We ran r2SCAN on an O atom (bonded to 1 In and 2 Ga; 3.23 Å from the defect) at an O vacancy with one H 2.8 Å away (charge -1; as H on metal; the missing O was bonded to 4 In; the metals nearest to the vacant site are In at 1.7 Å, In at 2.0 Å, In at 2.2 Å, In at 2.4 Å and Ga at 3.4 Å) in amorphous mixed oxide of indium, gallium and zinc in the atomic proportions 3:2:1 (remark: such values missed their lab check; a learned potential made the glass; it may ionize in a larger cell; metals trap two of the electrons, and in HSE06 such forms are almost never as stable as charge +1) and found that its quadrupole coupling C_Q of ¹⁷O is 4.08 MHz and its field-gradient asymmetry η is 0.59.
We ran LAK on r2SCAN geometries on an O atom (bonded to 1 In and 2 Ga; 3.44 Å from the defect) at interstitial H (charge -1; as a hydroxyl; nearest metals Ga at 2.5 Å, Ga at 2.5 Å, Ga at 2.5 Å, Ga at 2.6 Å and In at 2.8 Å) in amorphous InGaO_x (In/Ga = 1/2) (remark: such values missed their lab check; a learned potential made the glass; metals trap two of the electrons, and in HSE06 such forms are almost never as stable as charge +1; includes a lasting rearrangement of the glass) and found that its quadrupole coupling C_Q of ¹⁷O is 4.68 MHz.
We ran LAK on r2SCAN geometries on an O atom (bonded to 1 Ga and 3 Zn; 2.89 Å from the defect) at an O vacancy holding two H (charge +2; as one H on metal and a hydroxyl; the missing O was bonded to 4 Zn; nearest metals Zn at 1.8 Å, Zn at 1.9 Å, Zn at 2.1 Å, Zn at 2.4 Å and Zn at 3.4 Å) in amorphous GaZnO_x (Ga/Zn = 1/2) (remark: such values missed their lab check; a learned potential made the glass) and found that its quadrupole coupling C_Q of ¹⁷O is 3.48 MHz.
We ran HSE06 on r2SCAN geometries on an O atom (bonded to 4 In at 2.15 to 2.25 Å) in amorphous InZnO_x (In/Zn = 5/1) (defect-free, quenched sample 6) (remark: such values missed their lab check; a learned potential made the glass) and found that its quadrupole coupling C_Q of ¹⁷O is -1.73 MHz.
We ran r2SCAN on an O atom (bonded to 1 In and 3 Zn; 2.49 Å from the defect) at interstitial H (charge -1; as a hydroxyl; nearest metals Zn at 2.4 Å, Zn at 2.5 Å, Zn at 2.5 Å, Zn at 2.6 Å and In at 3.0 Å) in amorphous InZnO_x (In/Zn = 2/1) (remark: such values missed their lab check; a learned potential made the glass; it may ionize in a larger cell; metals trap two of the electrons, and in HSE06 such forms are almost never as stable as charge +1; the sign means little, as η is near 1) and found that its quadrupole coupling C_Q of ¹⁷O is -2.72 MHz and its field-gradient asymmetry η is 0.93.
When an O atom (bonded to 2 Ga; to 3 Ga without the defect; 1.60 Å from the defect) at interstitial H (charge -1; as a hydroxyl; nearest metals Ga at 2.4 Å, Ga at 2.4 Å, Ga at 2.5 Å, Ga at 3.0 Å and Ga at 3.2 Å) in amorphous Ga2O3 (a-Ga2O3) is calculated with r2SCAN (remark: such values missed their lab check; a learned potential made the glass; metals trap two of the electrons), the quadrupole coupling C_Q of ¹⁷O is 4.78 MHz and the field-gradient asymmetry η is 0.59.
We ran LAK on r2SCAN geometries on an O atom (bonded to 2 In and 2 Zn; 3.33 Å from the defect) at an O vacancy holding one H (charge -1; as H on metal; the missing O was bonded to 1 In, 1 Ga and 2 Zn; nearest metals Ga at 1.9 Å, Zn at 2.1 Å, In at 2.4 Å, Zn at 2.6 Å and In at 3.3 Å) in amorphous mixed oxide of indium, gallium and zinc in the atomic proportions 1:1:4 (remark: such values missed their lab check; a learned potential made the glass; it may ionize in a larger cell; metals trap two of the electrons, and in HSE06 such forms are almost never as stable as charge +1) and found that its quadrupole coupling C_Q of ¹⁷O is 2.42 MHz.
We ran r2SCAN on an O atom (bonded to 2 In and 1 Ga; 3.08 Å from the defect) at an O vacancy (charge +2; the missing O was bonded to 2 In and 1 Ga; nearest metals Ga at 2.4 Å, In at 2.4 Å, In at 2.4 Å, Zn at 3.0 Å and In at 3.6 Å) in amorphous mixed oxide of indium, gallium and zinc in the atomic proportions 1:2:1 (remark: such values missed their lab check; a learned potential made the glass) and found that its quadrupole coupling C_Q of ¹⁷O is 6.67 MHz and its field-gradient asymmetry η is 0.19.
We ran r2SCAN on an O atom (bonded to 4 In; 3.43 Å from the defect) at an O vacancy with one H 3.8 Å away (charge -1; as H on metal; the missing O was bonded to 3 In; the metals nearest to the vacant site are In at 1.8 Å, In at 1.9 Å, In at 2.2 Å, In at 3.5 Å and In at 3.5 Å) in amorphous In2O3 (a-In2O3) (remark: such values missed their lab check; a learned potential made the glass; it may ionize in a larger cell; metals trap two of the electrons, and in HSE06 such forms are almost never as stable as charge +1) and found that its quadrupole coupling C_Q of ¹⁷O is 1.98 MHz and its field-gradient asymmetry η is 0.87.
When an O atom (bonded to 3 In; 3.09 Å from the defect) at an O vacancy with one H 2.9 Å away (charge -1; as H on metal; the missing O was bonded to 3 In and 1 Zn; the metals nearest to the vacant site are In at 1.9 Å, In at 2.1 Å, Zn at 2.2 Å, In at 2.2 Å and In at 3.6 Å) in amorphous mixed oxide of indium, gallium and zinc in the atomic proportions 4:1:1 is calculated with r2SCAN (remark: such values missed their lab check; a learned potential made the glass; it may ionize in a larger cell; metals trap two of the electrons, and in HSE06 such forms are almost never as stable as charge +1), the quadrupole coupling C_Q of ¹⁷O is 4.94 MHz and the field-gradient asymmetry η is 0.46.
When an O atom (bonded to 1 In and 2 Ga; 2.79 Å from the defect) at interstitial H (charge -1; as H on metal; nearest metals Ga at 1.6 Å, In at 2.4 Å, In at 3.1 Å, In at 3.3 Å and Ga at 3.6 Å) in amorphous InGaO_x (In/Ga = 3/1) is calculated with LAK on r2SCAN geometries (remark: such values missed their lab check; a learned potential made the glass; usually not the lowest form at this charge; includes a lasting rearrangement of the glass; the sign means little, as η is near 1), the quadrupole coupling C_Q of ¹⁷O is -4.68 MHz.
When an O atom (bonded to 2 In and 2 Zn at 1.94 to 2.20 Å) in amorphous InZnO_x (In/Zn = 1/2) (defect-free, quenched sample 6) is calculated with r2SCAN (remark: such values missed their lab check; a learned potential made the glass), the quadrupole coupling C_Q of ¹⁷O is -2.05 MHz and the field-gradient asymmetry η is 0.70.
When an O atom (bonded to 1 In and 3 Zn at 1.93 to 2.11 Å) (the higher in coupling of 2 such) in amorphous InZnO_x (In/Zn = 1/1) (defect-free, quenched sample 5) is calculated with HSE06 on r2SCAN geometries (remark: such values missed their lab check; a learned potential made the glass), the quadrupole coupling C_Q of ¹⁷O is -1.61 MHz.
We ran r2SCAN on an O atom (bonded to 2 In and 1 Ga; 2.36 Å from the defect) at interstitial H (charge +1; as a hydroxyl; nearest metals In at 2.6 Å, In at 2.6 Å, In at 2.6 Å, Ga at 2.7 Å and In at 2.8 Å) in amorphous mixed oxide of indium, gallium and zinc in the atomic proportions 3:1:1 (remark: such values missed their lab check; a learned potential made the glass; includes a lasting rearrangement of the glass) and found that its quadrupole coupling C_Q of ¹⁷O is 3.96 MHz and its field-gradient asymmetry η is 0.37.
When an O atom (bonded to 3 Ga; 3.43 Å from the defect) at interstitial H (charge -1; as a hydroxyl; nearest metals Ga at 2.6 Å, In at 2.7 Å, Ga at 2.8 Å, Ga at 3.1 Å and Ga at 3.2 Å) in amorphous InGaO_x (In/Ga = 1/5) is calculated with HSE06 on r2SCAN geometries (remark: such values missed their lab check; a learned potential made the glass; metals trap two of the electrons, and in HSE06 such forms are almost never as stable as charge +1; includes a lasting rearrangement of the glass), the quadrupole coupling C_Q of ¹⁷O is 6.47 MHz.
When an O atom (bonded to 1 In and 2 Ga at 1.85 to 2.10 Å) in amorphous mixed oxide of indium, gallium and zinc in the atomic proportions 2:3:1 (defect-free, quenched sample 8) is calculated with HSE06 on r2SCAN geometries (remark: such values missed their lab check; a learned potential made the glass), the quadrupole coupling C_Q of ¹⁷O is 5.11 MHz.
We ran HSE06 on r2SCAN geometries on an O atom (bonded to 2 Ga and 1 Zn; 2.78 Å from the defect) at interstitial H (charge -1; as H on metal; nearest metals Ga at 1.6 Å, Zn at 2.1 Å, Zn at 2.8 Å, Ga at 2.9 Å and Zn at 3.5 Å) in amorphous Ga-Zn oxide (Ga:Zn = 2:1) (remark: such values missed their lab check; a learned potential made the glass; usually not the lowest form at this charge; includes a lasting rearrangement of the glass) and found that its quadrupole coupling C_Q of ¹⁷O is 5.81 MHz.
When an O atom (bonded to 2 In, 1 Ga and 1 Zn; 2.91 Å from the defect) at an O vacancy holding one H (charge -1; as H on metal; the missing O was bonded to 1 In, 1 Ga and 1 Zn; nearest metals Zn at 1.7 Å, In at 1.9 Å, Ga at 2.3 Å, Ga at 2.6 Å and Ga at 3.1 Å) in amorphous InGaZnO4 (a-InGaZnO4) is calculated with LAK on r2SCAN geometries (remark: such values missed their lab check; a learned potential made the glass; it may ionize in a larger cell; metals trap two of the electrons, and in HSE06 such forms are almost never as stable as charge +1), the quadrupole coupling C_Q of ¹⁷O is -1.55 MHz.
We ran r2SCAN on an O atom (bonded to 3 In and 1 Ga; 2.98 Å from the defect) at interstitial H (charge -1; as a hydroxyl; nearest metals Ga at 2.3 Å, Zn at 2.6 Å, In at 2.7 Å, Ga at 2.8 Å and In at 2.8 Å) in amorphous mixed oxide of indium, gallium and zinc in the atomic proportions 3:1:2 (remark: such values missed their lab check; a learned potential made the glass; it may ionize in a larger cell; metals trap two of the electrons, and in HSE06 such forms are almost never as stable as charge +1) and found that its quadrupole coupling C_Q of ¹⁷O is 3.64 MHz and its field-gradient asymmetry η is 0.16.
When an O atom (bonded to 3 In and 1 Ga; 3.90 Å from the defect) at an O vacancy (charge +2; the missing O was bonded to 2 In and 1 Ga; nearest metals Ga at 2.0 Å, In at 2.2 Å, In at 2.6 Å, In at 3.0 Å and Ga at 3.4 Å) in amorphous In-Ga oxide (In:Ga = 2:1) is calculated with HSE06 on r2SCAN geometries (remark: such values missed their lab check; a learned potential made the glass), the quadrupole coupling C_Q of ¹⁷O is -2.53 MHz.
We ran r2SCAN on an O atom (bonded to 1 Ga and 2 Zn; 3.43 Å from the defect) at interstitial H (charge +1; as a hydroxyl; nearest metals Ga at 2.4 Å, Zn at 2.6 Å, Ga at 2.7 Å, Ga at 2.9 Å and Zn at 3.0 Å) in amorphous In-Ga-Zn oxide (In:Ga:Zn = 1:3:2) (remark: such values missed their lab check; a learned potential made the glass) and found that its quadrupole coupling C_Q of ¹⁷O is 4.65 MHz and its field-gradient asymmetry η is 0.28.
We ran HSE06 on r2SCAN geometries on an O atom (bonded to 1 In, 1 Ga and 2 Zn; 2.54 Å from the defect) at an O vacancy holding one H (charge -1; as H on metal; the missing O was bonded to 1 In, 1 Ga and 1 Zn; nearest metals Ga at 1.5 Å, Zn at 1.9 Å, In at 2.0 Å, Zn at 3.4 Å and Zn at 3.7 Å) in amorphous In-Ga-Zn oxide (In:Ga:Zn = 2:1:2) (remark: such values missed their lab check; a learned potential made the glass; it may ionize in a larger cell; metals trap two of the electrons, and in HSE06 such forms are almost never as stable as charge +1) and found that its quadrupole coupling C_Q of ¹⁷O is 3.35 MHz.
When an O atom (bonded to 2 Ga and 1 Zn; 3.16 Å from the defect) at an O vacancy holding one H (charge -1; as H on metal; the missing O was bonded to 3 Ga; nearest metals Ga at 1.6 Å, Ga at 1.7 Å, Ga at 2.1 Å, Ga at 3.2 Å and Ga at 3.6 Å) in amorphous GaZnO_x (Ga/Zn = 5/1) is calculated with HSE06 on r2SCAN geometries (remark: such values missed their lab check; a learned potential made the glass; metals trap two of the electrons), the quadrupole coupling C_Q of ¹⁷O is 4.55 MHz.
We ran LAK on r2SCAN geometries on an O atom (bonded to 1 Ga and 3 Zn; 3.56 Å from the defect) at interstitial H (charge +1; as a hydroxyl; nearest metals Zn at 2.3 Å, Zn at 2.3 Å, Zn at 2.4 Å, Zn at 2.6 Å and Zn at 2.9 Å) in amorphous Ga-Zn oxide (Ga:Zn = 1:5) (remark: such values missed their lab check; a learned potential made the glass) and found that its quadrupole coupling C_Q of ¹⁷O is -1.54 MHz.
When an O atom (bonded to 4 Zn at 1.89 to 1.98 Å) in amorphous InZnO_x (In/Zn = 1/5) (defect-free, quenched sample 4) is calculated with r2SCAN (remark: such values missed their lab check; a learned potential made the glass), the quadrupole coupling C_Q of ¹⁷O is -2.21 MHz and the field-gradient asymmetry η is 0.79.
When an O atom (bonded to 1 In, 1 Ga and 1 Zn; to 2 In, 1 Ga and 1 Zn without the defect; 1.81 Å from the defect) at an O vacancy (charge +2; the missing O was bonded to 1 In, 1 Ga and 1 Zn; nearest metals In at 2.2 Å, Ga at 2.3 Å, Zn at 2.4 Å, Zn at 3.2 Å and Zn at 3.3 Å) in amorphous mixed oxide of indium, gallium and zinc in the atomic proportions 1:1:2 is calculated with r2SCAN (remark: such values missed their lab check; a learned potential made the glass), the quadrupole coupling C_Q of ¹⁷O is 4.42 MHz and the field-gradient asymmetry η is 0.76.
When an O atom (bonded to 2 In and 2 Zn; 3.62 Å from the defect) at two interstitial H from a split H2 (charge 0; as one H on metal and a hydroxyl; the metals nearest to either H are Zn at 1.7 Å, Zn at 1.8 Å, In at 2.7 Å, Zn at 2.7 Å and Zn at 2.7 Å) in amorphous mixed oxide of indium, gallium and zinc in the atomic proportions 5:1:6 is calculated with HSE06 on r2SCAN geometries (remark: such values missed their lab check; a learned potential made the glass), the quadrupole coupling C_Q of ¹⁷O is -2.01 MHz.
When an O atom (bonded to 2 Ga and 1 Zn at 1.84 to 2.16 Å) in amorphous mixed oxide of indium, gallium and zinc in the atomic proportions 1:3:6 (defect-free, quenched sample 5) is calculated with HSE06 on r2SCAN geometries (remark: such values missed their lab check; a learned potential made the glass; the sign means little, as η is near 1), the quadrupole coupling C_Q of ¹⁷O is 4.63 MHz.
When an O atom (bonded to 2 Ga and 1 Zn; 3.18 Å from the defect) at an O vacancy (charge 0; the missing O was bonded to 1 Ga and 2 Zn; nearest metals Ga at 1.4 Å, Zn at 1.5 Å, Zn at 1.8 Å, Ga at 3.3 Å and Ga at 3.4 Å) in amorphous GaZnO_x (Ga/Zn = 1/1) is calculated with LAK on r2SCAN geometries (remark: such values missed their lab check; a learned potential made the glass), the quadrupole coupling C_Q of ¹⁷O is 3.87 MHz.
We ran HSE06 on r2SCAN geometries on an O atom (bonded to 1 Ga and 3 Zn; 3.12 Å from the defect) at an O vacancy holding one H (charge -1; as H on metal; the missing O was bonded to 2 In and 1 Ga; nearest metals In at 1.9 Å, Ga at 1.9 Å, In at 2.4 Å, Zn at 2.6 Å and Zn at 3.3 Å) in amorphous mixed oxide of indium, gallium and zinc in the atomic proportions 2:1:3 (remark: such values missed their lab check; a learned potential made the glass; it may ionize in a larger cell; metals trap two of the electrons, and in HSE06 such forms are almost never as stable as charge +1) and found that its quadrupole coupling C_Q of ¹⁷O is -3.36 MHz.
We ran LAK on r2SCAN geometries on an O atom (bonded to 1 In, 1 Ga and 2 Zn; 3.27 Å from the defect) at an O vacancy (charge +2; the missing O was bonded to 1 In, 1 Ga and 1 Zn; nearest metals In at 2.3 Å, Zn at 2.7 Å, Zn at 2.7 Å, Ga at 3.2 Å and Ga at 3.4 Å) in amorphous In-Ga-Zn oxide (In:Ga:Zn = 4:2:3) (remark: such values missed their lab check; a learned potential made the glass; includes a lasting rearrangement of the glass) and found that its quadrupole coupling C_Q of ¹⁷O is 1.45 MHz.
When an O atom (bonded to 4 Ga; to 3 Ga without the defect; 3.81 Å from the defect) at an O vacancy holding one H (charge -1; as H on metal; the missing O was bonded to 1 In, 1 Ga and 2 Zn; nearest metals Zn at 1.9 Å, Zn at 2.0 Å, Ga at 2.2 Å, In at 2.2 Å and Ga at 3.4 Å) in amorphous mixed oxide of indium, gallium and zinc in the atomic proportions 1:4:1 is calculated with LAK on r2SCAN geometries (remark: such values missed their lab check; a learned potential made the glass; metals trap two of the electrons, and in HSE06 such forms are almost never as stable as charge +1; includes a lasting rearrangement of the glass), the quadrupole coupling C_Q of ¹⁷O is -4.59 MHz.